| Formula | Case | Method | Remark | Result |
|---|---|---|---|---|
| oxygen vacancy in amorphous In–Ga–Zn–O (In:Ga:Zn = 10:1:1) | realization no. 2 of the 177-atom cell, electron chemical potential at the CBM, atomic reference ½O2 | HISS | a learned potential made the glass; not checked against measurements; the highest saddle's energy is only estimated | lowest formation energy plus long-range migration barrier (charge +2) 3.39 eV |
| an O vacancy in amorphous Ga-Zn oxide (Ga:Zn = 1:2) | 156-atom sample no. 6, Fermi level at the conduction band minimum, against ½O2 | DD-PBE0 | a learned potential made the glass; not checked against measurements | lowest formation energy plus long-range migration barrier (charge +2) 5.84 eV |
| interstitial H in amorphous In-Ga-Zn oxide (In:Ga:Zn = 3:1:1) | 168-atom sample no. 3, Fermi level at the conduction band minimum, against ½H2 | r2SCAN meta-GGA | a learned potential made the glass; the activation energy is too high, to judge by measurements; corrected for the glass's own relaxation | lowest formation energy plus long-range migration barrier (charge +1) -0.14 eV |
| missing oxygen atom in amorphous In-Ga oxide with an In-to-Ga atomic ratio of 1:5 | realization no. 7 of the 180-atom cell, electron chemical potential at the CBM, atomic reference ½O2 | HSE06 hybrid DFT | a learned potential made the glass; not checked against measurements | lowest formation energy plus long-range migration barrier (charge +2) 4.21 eV |
| H_i in amorphous InGaZnO4 with a low mass density of 4.75 g/cm³ | realization no. 4 of the 168-atom cell, electron chemical potential at the CBM, atomic reference ½H2 | HSE06 hybrid DFT | a learned potential made the glass; the activation energy is too high, to judge by measurements | lowest formation energy plus long-range migration barrier (charge +1) 0.56 eV |
| oxygen vacancy in amorphous In–Ga–Zn–O (In:Ga:Zn = 1:3:2) | realization no. 1 of the 168-atom cell, electron chemical potential at the CBM, atomic reference ½O2 | HISS | a learned potential made the glass; not checked against measurements; corrected for the glass's own relaxation | lowest formation energy plus long-range migration barrier (charge +2) 5.37 eV |
| interstitial H in amorphous In-Ga-Zn oxide (In:Ga:Zn = 2:3:1) | 174-atom sample no. 6, Fermi level at the conduction band minimum, against ½H2 | DD-PBE0 | a learned potential made the glass; the activation energy is too high, to judge by measurements | lowest formation energy plus long-range migration barrier (charge +1) 0.91 eV |
| interstitial H in amorphous In-Ga-Zn oxide (In:Ga:Zn = 1:1:2) | 162-atom sample no. 1, Fermi level at the conduction band minimum, against ½H2 | r2SCAN meta-GGA | a learned potential made the glass; the activation energy is too high, to judge by measurements | lowest formation energy plus long-range migration barrier (charge +1) 0.08 eV |
| oxygen vacancy point defect in non-crystalline In2O3 | averaged across samples, EF at the CBM, relative to half the O2 energy | DD-PBE0 | a learned potential made the glass; not checked against measurements | lowest formation energy plus long-range migration barrier (charge +2) 2.74 eV |
| hydrogen interstitial (H_i) in amorphous In-Zn oxide with In:Zn = 1:5 | realization no. 2 of the 150-atom cell, electron chemical potential at the CBM, atomic reference ½H2 | HISS | a learned potential made the glass; the activation energy is too high, to judge by measurements | lowest formation energy plus long-range migration barrier (charge +1) 0.33 eV |
| oxygen vacancy in amorphous In–Ga–Zn–O (In:Ga:Zn = 1:2:1) | realization no. 3 of the 171-atom cell, electron chemical potential at the CBM, atomic reference ½O2 | HSE06 (relaxed in HSE06) | a learned potential made the glass; not checked against measurements; the highest saddle's energy is only estimated; corrected for the glass's own relaxation | lowest formation energy plus long-range migration barrier (charge +2) 4.16 eV |
| an O vacancy in amorphous Ga-Zn oxide (Ga:Zn = 1:1) | 162-atom sample no. 3, Fermi level at the conduction band minimum, against ½O2 | HISS | a learned potential made the glass; not checked against measurements | lowest formation energy plus long-range migration barrier (charge +2) 5.85 eV |
| hydrogen interstitial (H_i) in amorphous In-Zn oxide with In:Zn = 1:1 | averaged across samples, EF at the CBM, relative to half the H2 energy | HSE06 hybrid DFT | a learned potential made the glass; the activation energy is too high, to judge by measurements | lowest formation energy plus long-range migration barrier (charge +1) -0.13 eV |
| H at an interstitial site in amorphous In-Ga-Zn oxide (In:Ga:Zn = 3:1:2 at. ratio) | realization no. 3 of the 168-atom cell, electron chemical potential at the CBM, atomic reference ½H2 | HISS | a learned potential made the glass; the activation energy is too high, to judge by measurements; corrected for the glass's own relaxation | lowest formation energy plus long-range migration barrier (charge +1) 0.50 eV |
| missing oxygen atom in amorphous In-Ga oxide with an In-to-Ga atomic ratio of 3:1 | realization no. 5 of the 180-atom cell, electron chemical potential at the CBM, atomic reference ½O2 | HSE06 (relaxed in HSE06) | a learned potential made the glass; not checked against measurements; corrected for the glass's own relaxation | lowest formation energy plus long-range migration barrier (charge +2) 2.57 eV |
| an O vacancy in amorphous Ga-Zn oxide (Ga:Zn = 1:5) | 150-atom sample no. 5, Fermi level at the conduction band minimum, against ½O2 | HSE06 (relaxed in HSE06) | a learned potential made the glass; not checked against measurements | lowest formation energy plus long-range migration barrier (charge +2) 4.63 eV |
| hydrogen interstitial (H_i) in amorphous In-Zn oxide with In:Zn = 1:3 | realization no. 5 of the 153-atom cell, electron chemical potential at the CBM, atomic reference ½H2 | HSE06 hybrid DFT | a learned potential made the glass; the activation energy is too high, to judge by measurements; the highest saddle's energy is only estimated | lowest formation energy plus long-range migration barrier (charge +1) 0.15 eV |
| hydrogen interstitial (H_i) in amorphous Ga-Zn oxide with Ga:Zn = 2:1 | realization no. 3 of the 168-atom cell, electron chemical potential at the CBM, atomic reference ½H2 | HSE06 hybrid DFT | a learned potential made the glass; the activation energy is too high, to judge by measurements | lowest formation energy plus long-range migration barrier (charge +1) 0.93 eV |
| oxygen vacancy in amorphous In–Ga–Zn–O (In:Ga:Zn = 1:1:4) | realization no. 4 of the 156-atom cell, electron chemical potential at the CBM, atomic reference ½O2 | DD-PBE0 | a learned potential made the glass; not checked against measurements | lowest formation energy plus long-range migration barrier (charge +2) 4.78 eV |
| oxygen vacancy in amorphous In–Ga–Zn–O (In:Ga:Zn = 1:4:1) | realization no. 5 of the 174-atom cell, electron chemical potential at the CBM, atomic reference ½O2 | r2SCAN meta-GGA | a learned potential made the glass; not checked against measurements | lowest formation energy plus long-range migration barrier (charge +2) 3.72 eV |
| hydrogen interstitial (H_i) in amorphous Ga-Zn oxide with Ga:Zn = 5:1 | realization no. 3 of the 174-atom cell, electron chemical potential at the CBM, atomic reference ½H2 | HSE06 (relaxed in HSE06) | a learned potential made the glass; the activation energy is too high, to judge by measurements | lowest formation energy plus long-range migration barrier (charge +1) 1.16 eV |
| oxygen vacancy in amorphous In–Ga–Zn–O (In:Ga:Zn = 2:1:3) | realization no. 5 of the 162-atom cell, electron chemical potential at the CBM, atomic reference ½O2 | DD-PBE0 | a learned potential made the glass; not checked against measurements | lowest formation energy plus long-range migration barrier (charge +2) 3.80 eV |
| missing oxygen atom in amorphous In-Zn oxide with an In-to-Zn atomic ratio of 1:2 | averaged across samples, EF at the CBM, relative to half the O2 energy | HISS | a learned potential made the glass; not checked against measurements | lowest formation energy plus long-range migration barrier (charge +2) 3.88 eV |
| H at an interstitial site in amorphous In-Ga-Zn oxide (In:Ga:Zn = 4:1:1 at. ratio) | realization no. 6 of the 174-atom cell, electron chemical potential at the CBM, atomic reference ½H2 | HSE06 hybrid DFT | a learned potential made the glass; the activation energy is too high, to judge by measurements | lowest formation energy plus long-range migration barrier (charge +1) -0.11 eV |